Simulation summary

Compound  System  Functional  Remark  Result
SiH2Cl2 adsorbed on the mixed nickel/silicon-terminated (111) face of NiSi already carrying 7.8 nickel adatoms per square nanometer  in-plane cell area 1.16 nm²  RPBE//rev-vdW-DF2  the same calculation in rev-vdW-DF2 missed its lab check on clean surfaces; a pose with a barely broken bond is lower; an adsorbed state may be short-lived; it may split as it lands  binding energy to the surface (negative if bound) -0.92 eV
magnesium monoxide  scandium-titanium pair (Sc_Mg–Ti_Mg), q = 0, S = 3/2, approximately C_2v symmetry  PBEsol on HSE06 geometries  -  total spin population on the Mg atoms 0.18 electrons; total spin population on the O atoms 0.49 electrons; total spin population on the Sc atoms 0.49 electrons; total spin population on the Ti atoms 1.84 electrons
reaction Ru(acac)2(CO)2* → Ru(acac)(CO)2* + acac* on Ru(10-15) precovered with 4.1 CH3 per nm²  1.69 nm² cell, acac: acetylacetonate  r²SCAN+rVV10//rev-vdW-DF2  the same calculation in rev-vdW-DF2 missed its lab check on clean surfaces' barriers; the clean surface was searched harder than the layer; DFT didn't follow the whole path; the clean surface's value is doubtful  change in apparent activation energy relative to the clean surface, both measured from the gas phase 1.46 eV
the reaction SiH2I2* → SiHI2* + H* on Si-terminated Mo3Si(110) precovered with 3.7 N(CH3)2 per nm²  1.35 nm² cell  RPBE//rev-vdW-DF2  not checked against measurements; the layer rearranges into a higher form than its reference, and a lower one may exist; the search may have missed a lower arrangement of the layer  reaction energy E_rxn, non-interacting separate adsorbates -0.02 eV